When the (11$\bar{2}$0) surface plane of CsRbTiF$_6$ (cesium rubidium titanium fluoride) [#156] (9.1 Å thick layer) is calculated with DFT (PBEsol), the theoretical electronic band gap is 4.43 eV.
We ran PBE+D3(BJ) on Pt$_2$HfSSe$_5$ [#8] and found that its cell length a is 18.47 Å, its unit-cell parameter b is 3.703 Å, its unit-cell edge length c is 5.633 Å, its ρ is 8.588 g/cc, its avg. NN distance r$_{NN}$ is 2.515 Å and its β (conventional cell) is 91.76 °.
We ran PBE+D3(BJ) on PdTaNbS$_6$ (palladium tantalum niobium sulfide) [#8] and found that its mean atomic volume is 18.5 Å³ per atom.
We ran DFT-LDA on the (001) surface plane of tellurium [#221] (16.0 Å thick layer) and found that its work function φ is 4.91 eV. As measured, Te (P3121) has a work function of 4.8 eV (approximate value).
We ran r2SCAN meta-GGA on a neutral oxygen vacancy (V$_\text{O}$) (next to 1 O, 2 Si and 1 Sn) in ordered Sn$_{0.25}$Si$_{0.75}$O$_2$ [#65] (24 atoms per supercell) and found that its theoretical largest gap near E$_F$ is 3.433 eV and its theoretical energy gap between occupied and unoccupied states is 3.433 eV.
When the (001) surface plane of Cr3S4-type tricobalt tetraselenide (5.3 Å thick layer) is calculated with DFT (PBEsol), the density of states N(E) averaged over approximately E$_F$ ± 0.2 eV is 0.864 states/eV per atom, the spin polarization near the Fermi level is -7.41 % and the maximum spin magnetic moment on a single atom is 0.478 Bohr magnetons.
When gallium substituting for silicon (Ga$_\text{Si}$) in a sheet of silicon disulfide (1/8 substitution) is calculated with PBE+D3 (remark: doubtful: it includes the strain energy of another functional's geometry), the energy of substitution is 1.46 eV.
We ran HSE06@PBE on a sheet of Mo2SSe3 [P2/m] (1 layer) and found that its theoretical electronic band gap is 2.01 eV.